First-principles data

the first transition state in the aqueous cleavage of the Si-H bond of Si(SiH3)(OH)2-H (a cluster model of silicon) by HF with H3O⁺, 3 further explicit waters, etchant at 1 mol/L, its parts already together, associative path; at this point: Si-F forms and 3 H transfers by B3LYP-D4/C-PCM => Si(central)–H(leaving) bond length 1.473 Å, imag. freq. (abs. value) 163 cm-1, internuclear distance of the nascent Si–F bond 2.238 Å, angle between the incoming and leaving groups at the reaction center 80 °
transition state for the gas-phase protolysis reaction SiHCl$_2$I + HI → SiCl$_2$I$_2$ + H$_2$, along the singlet reaction coordinate by ωB97X-D3(BJ) => r(Si–H) for the bond being broken 1.67 Å, Mayer bond order of the scissile silicon–hydrogen bond 0.44, r(H–I) for the bond being broken 2.02 Å, Mayer bond order of the scissile hydrogen–iodine bond 0.30, distance between the Si and I atoms of the bond being made 2.84 Å, Si–I Mayer bond order (forming bond) 0.64
the second transition state in the aqueous cleavage of the Si-H bond of SiH(OH)2-H by F⁻, 3 further explicit waters, etchant at 1 mol/L, associative path; at this point: Si-H breaks by B3LYP-D4/C-PCM => Si(central)–H(leaving) bond length 2.429 Å, imag. freq. (abs. value) 356 cm-1
intermediate in the aqueous oxidation of the Si-H bond of Si(SiH3)(OH)2-H (a cluster model of silicon) by H2O2 with F⁻, 3 further explicit waters, etchant at 1 mol/L, its parts already together, multistep oxidation; at this point: adduct by B3LYP-D4/C-PCM => Si(central)–H(leaving) bond length 1.483 Å